First-principles data

Calculations on intermetallic YTiPd6 (P4/mmm) with r2SCAN meta-GGA yield an interband ε2 at 0.5 eV of 3.4, an interband ε2 at 0.75 eV of 8.3, an interband ε2 at 1 eV of 8.5, an interband ε2 at 1.25 eV of 21, an interband ε2 at 1.5 eV of 34 and an interband ε2 at 2 eV of 40. Calculations on intermetallic Sr2LaPt4Ga3 (P-4m2) with r2SCAN meta-GGA yield an interband ε2 at 3 eV of 8.8 and an interband ε2 at 5 eV of 7.2. Calculations on yttrium nickel telluride (Y5Ni2Te) (I4/mcm) with r2SCAN meta-GGA yield an interband ε2 at 0.5 eV of 70, an interband ε2 at 0.75 eV of 42, an interband ε2 at 1 eV of 32, an interband ε2 at 1.25 eV of 27, an interband ε2 at 1.5 eV of 21 and an interband ε2 at 2 eV of 14. Calculations on intermetallic Sc2RhPd5 (Pbam) with r2SCAN meta-GGA yield an interband ε2 at 3 eV of 14 and an interband ε2 at 5 eV of 7.5. With r2SCAN meta-GGA, we obtain for BaRh2As2 (C2/c) an interband ε2 at 0.5 eV of 34, an interband ε2 at 0.75 eV of 30, an interband ε2 at 1 eV of 29, an interband ε2 at 1.25 eV of 27, an interband ε2 at 1.5 eV of 19 and an interband ε2 at 2 eV of 13. Calculations on intermetallic CaAg2In3 (Immm) with r2SCAN meta-GGA yield an interband ε2 at 3 eV of 7.3 and an interband ε2 at 5 eV of 3.4. Calculations on intermetallic Sc3Mg3PdAu2 (P-62m) with r2SCAN meta-GGA yield an interband ε2 at 3 eV of 8.2 and an interband ε2 at 5 eV of 8.0. Calculations on intermetallic Ti5Ru4Ga (P4/mmm) with r2SCAN meta-GGA yield an interband ε2 at 3 eV of 26 and an interband ε2 at 5 eV of 13. Calculations on magnesium bismuth antimonide (Mg5BiSb2) (Immm) with r²SCAN+rVV10 yield an interband ε2 at 0.5 eV of 21, an interband ε2 at 0.75 eV of 13, an interband ε2 at 1 eV of 13, an interband ε2 at 1.25 eV of 14, an interband ε2 at 1.5 eV of 17 and an interband ε2 at 2 eV of 15. With r2SCAN meta-GGA, we obtain for molybdenum carbide (Mo2C) (P-31m) an interband ε2 at 3 eV of 21 and an interband ε2 at 5 eV of 12. Calculations on CaAu2Zn9 (I41/amd) with r2SCAN meta-GGA yield an interband ε2 at 0.5 eV of 102, an interband ε2 at 0.75 eV of 69, an interband ε2 at 1 eV of 43, an interband ε2 at 1.25 eV of 40, an interband ε2 at 1.5 eV of 42 and an interband ε2 at 2 eV of 25. With r2SCAN meta-GGA, we obtain for MnFePd4Ga2 (P4/mmm) an interband ε2 at 0.5 eV of 42, an interband ε2 at 0.75 eV of 35, an interband ε2 at 1 eV of 17, an interband ε2 at 1.25 eV of 13, an interband ε2 at 1.5 eV of 9.6 and an interband ε2 at 2 eV of 11. Calculations on thallium mercury gold telluride (TlHgAuTe2) (P2/c) with r²SCAN+rVV10 yield an interband ε2 at 3 eV of 15 and an interband ε2 at 5 eV of 7.6. With r²SCAN+rVV10, we obtain for Sb3Te2Se2 (C2/m) an interband ε2 at 0.5 eV of 22, an interband ε2 at 0.75 eV of 13, an interband ε2 at 1 eV of 12, an interband ε2 at 1.25 eV of 20, an interband ε2 at 1.5 eV of 26 and an interband ε2 at 2 eV of 33. Calculations on Zr2CuSi2 (C2/m) with r2SCAN meta-GGA yield an interband ε2 at 0.5 eV of 37, an interband ε2 at 0.75 eV of 25, an interband ε2 at 1 eV of 24, an interband ε2 at 1.25 eV of 27, an interband ε2 at 1.5 eV of 25 and an interband ε2 at 2 eV of 19. With r2SCAN meta-GGA, we obtain for intermetallic La2Mg3Co2Al (Cm) an interband ε2 at 0.5 eV of 58, an interband ε2 at 0.75 eV of 30, an interband ε2 at 1 eV of 26, an interband ε2 at 1.25 eV of 22, an interband ε2 at 1.5 eV of 20 and an interband ε2 at 2 eV of 19. With r2SCAN meta-GGA, we obtain for SrCu3Al2 (Cmcm) an interband ε2 at 0.5 eV of 85, an interband ε2 at 0.75 eV of 39, an interband ε2 at 1 eV of 32, an interband ε2 at 1.25 eV of 26, an interband ε2 at 1.5 eV of 22 and an interband ε2 at 2 eV of 17. With r2SCAN meta-GGA, we obtain for intermetallic FePt2Cu (I4/mmm) an interband ε2 at 3 eV of 17 and an interband ε2 at 5 eV of 5.9. With r2SCAN meta-GGA, we obtain for intermetallic BaMg2Ga (P4/nmm) an interband ε2 at 3 eV of 8.7 and an interband ε2 at 5 eV of 2.9. Calculations on intermetallic Sr2Pt4Sn3Bi (P-4m2) with r2SCAN meta-GGA yield an interband ε2 at 3 eV of 6.4 and an interband ε2 at 5 eV of 7.6. Calculations on Sr3Ag2Ga7 (R-3m) with r2SCAN meta-GGA yield an interband ε2 at 3 eV of 10 and an interband ε2 at 5 eV of 5.1. With r2SCAN meta-GGA, we obtain for intermetallic SrMg11Cu (C2/m) an interband ε2 at 3 eV of 4.5 and an interband ε2 at 5 eV of 1.2. Calculations on V2GeN (P6_3/mmc) with r2SCAN meta-GGA yield an interband ε2 at 3 eV of 12 and an interband ε2 at 5 eV of 11. With r2SCAN meta-GGA, we obtain for lanthanum nickel phosphide (La2Ni4P3) (I-4m2) an interband ε2 at 0.5 eV of 16, an interband ε2 at 0.75 eV of 27, an interband ε2 at 1 eV of 32, an interband ε2 at 1.25 eV of 29, an interband ε2 at 1.5 eV of 20 and an interband ε2 at 2 eV of 17.